DFT results

Within PBEsol on HSE06 geometries, a Si atom occupying a Zr lattice site adjacent to a Ti atom occupying a Zr lattice site (Si(Zr)–Ti(Zr)) in baddeleyite (ZrO2) (charge +1, spin 1/2, about C1 symmetry, nucleus: Zr with 7 O at 2.02 to 2.46 Å, 2.12 Å from the atom with the most spin) (remark: a lower, rearranged state exists; the isotropic part lacks core polarization) is found to have a ⁹¹Zr anisotropic hyperfine coupling constant b (A∥ = a + 2b) of 0.42 MHz.
Al on Hf's site next to F on O's site in HfZrO4 in Pc (polar orthorhombic phase, Hf and Zr in alternate (001) planes, charge +1, spin 1/2, on the O site with 2 Hf and 1 Zr at a mean 2.11 Å, about C1 symmetry, nucleus: Zr with 7 O at 2.02 to 2.43 Å, 2.43 Å from the atom with the most spin) was studied in HSE06 (remark: a lower, rearranged state exists; the isotropic part lacks core polarization), where its ⁹¹Zr anisotropic hyperfine coupling constant b (A∥ = a + 2b) equals 0.37 MHz.